We ran PBEsol on monoclinic ordered InP0.8Sb0.2 (Cm, no. 8) and found that its ΔH_f is -0.16 eV per atom.
We ran HSE06 on orthorhombic PdCs2S2 (Immm, no. 71) and found that its ΔH_f is -1.00 eV per atom.
We ran PBEsol on Zn3TeO2 (Cmc21) and found that its ΔH_f is -0.99 eV per atom.
When hexagonal AlHf4AsN2 (P-6m2, no. 187) is calculated with SCAN, the ΔH_f is -1.28 eV per atom.
When Cd6S5Te (Cm) is calculated with PET-OMat-S (machine-learned potential), the ΔH_f is -0.59 eV per atom.
We ran r2SCAN on orthorhombic CoIrGeSi (Pmn21, no. 31) and found that its ΔH_f is -0.36 eV per atom.
We ran PET-OMat-S (machine-learned potential) on monoclinic PtNb2Ta2 (Cm, no. 8) and found that its ΔH_f is -0.26 eV per atom.
When monoclinic InZnGe3 (Cm, no. 8) is calculated with r2SCAN, the ΔH_f is 0.25 eV per atom.
When orthorhombic Al4Cu2NiIr (Pmmm, no. 47) is calculated with PBEsol, the ΔH_f is -0.51 eV per atom.
When tetragonal ordered MgSn0.5Ge0.5N2 (I-4, no. 82) is calculated with LDA, the ΔH_f is -0.74 eV per atom.
We ran HSE06 on ZrMoNiSi3 (Amm2) and found that its ΔH_f is -0.47 eV per atom.
We ran vdW-DF-cx on orthorhombic ordered Hf0.25Zr0.5Ti0.25O2 (Cmm2, no. 35) (remark: doubtful: it includes the strain energy of another functional's geometry) and found that its ΔH_f is -3.55 eV per atom.
We ran PET-OMat-S (machine-learned potential) on tetragonal GaPtZr4 (I422, no. 97) and found that its ΔH_f is -0.59 eV per atom.
We ran HSE06 on monoclinic ordered LiLuS0.5Te1.5 (C2, no. 5) (remark: doubtful: it includes the strain energy of another functional's geometry) and found that its ΔH_f is -1.38 eV per atom.
We ran MACE-MPA-0 (machine-learned potential) on tetragonal LaP2O4I (P4/mmm, no. 123) and found that its ΔH_f is -1.48 eV per atom.
We ran SG4 on rhombohedral Cu3Zn2Ge (R-3m, no. 166) and found that its ΔH_f is 0.00 eV per atom.